1. trigonal IrPt₂Cu₃ [P3m1]: DFT (r2SCAN) density of states within about 0.4 eV of the Fermi level 0.682 states/eV per atom, spin polarisation near the Fermi level -9.26 %, largest spin moment on one atom 0.713 μB